1. low-density non-crystalline InGaZnO4 (mass density 4.75 g/cm³), O atom (bonded to 1 In and 2 Ga; 3.82 Å from the defect) at an O vacancy holding one H (charge -1; as H on metal; the missing O was bonded to 2 In and 1 Zn; nearest metals Zn at 1.8 Å, In at 2.3 Å, In at 2.3 Å, Ga at 3.2 Å and Ga at 3.7 Å): LAK on r²SCAN geometries (remark: such values missed their lab check; a learned potential made the glass; metals trap two of the electrons, and in HSE06 such forms are almost never as stable as charge +1) ¹⁷O NMR quadrupolar coupling parameter C_Q 5.04 MHz